First-principles data

GGA-PBEsol run on monoclinic Pd₂Au₈Ag (C2/m) finished: bulk modulus B = 175 GPa
PET-OMat-S (machine-learned potential) run on Au2AgZn (P4/mmm) finished: bulk modulus B = 111 GPa
PET-OMat-S+D3(BJ) (machine-learned potential) run on monoclinic Rb₂Se₅ (C2/m) finished: bulk modulus B = 20 GPa
PET-OMat-S (machine-learned potential) run on Sc3CoAu2 (P4/mmm) finished: bulk modulus B = 108 GPa